Simulation summary

Within DFT-r2SCAN, monoclinic Ag$_{2}$FeF$_{6}$(0 0 1) (C2/m, no. 12) (top layer half a plane of Ag, then 3 F) is found to have a direction-averaged surface stress (tensile positive) of -0.2 N/m.
An oxygen vacancy ($\mathrm{Vac_{O}}$) in monoclinic LaV$_{3}$O$_{9}$ (P2$_{1}$/m, no. 11) (on the 2e position, fractional coordinates 0.07, 0.25, 0.35) was studied in r2SCAN with HSE06 band edges (remark: further charges may be stable), where its N$_{unpaired}$ (q = +2) equals 0.00, its N$_{unpaired}$ (q = +1) equals 1 and its N$_{unpaired}$ (q = 0) equals 2.
Within DFT-r2SCAN, tetragonal Sm$_{9}$Ga$_{4}$(1 1 0) (I4/m, no. 87) (top layer Ga, then Sm and Sm) is found to have a workfunction of 3.10 eV.
A nitrogen dopant on an oxygen site neighboring a gallium dopant on a magnesium site (NO–GaMg) in rock-salt magnesium oxide was studied in DFT-HSE06 (remark: Ga_Mg–N_O(+4) may not be converged), where its binding energy (($\mathrm{Ga_{Mg}}$–$\mathrm{N_{O}}$)$^{+4}$ formed from $\mathrm{Ga_{Mg}}^{+1}$ + $\mathrm{N_{O}}^{+3}$, positive if bound) equals -0.75 eV.